Computed values

* Si, pair made of substitutional Bi and a N interstitial defect (Bi_Si–N_i), charge state 0, Cs symmetry: PBEsol at r2SCAN's lattice mean distance from N to 3 Si neighbours (for the defect's N, 64-site cell, one k-point) 1.741 Å